ZrSnS₄ in No. 10, atomically thin sheet, 2L / PBE+D3(BJ) / ionization energy: 6.54 eV